DFT results

crystal  case  functional  remark  EB(Mg 2p3/2) (adsorbate-free surface E_vac = 0, calibrated to one experimental line) [eV]
pristine MgO(100)  surface Mg atom (bonded to 5 O, and to N of the adsorbate; 0.1 Å above the adsorbate-free surface's top heavy atom; one of 2 alike) beside intact adsorbed SiH2(NHtBu)2, at a coverage of 0.71/nm²  HSE06 ΔSCF on r2SCAN+rVV10 geometries  its lab check passed, but had no case like this; its calibration, in a metal, may not carry over  53.77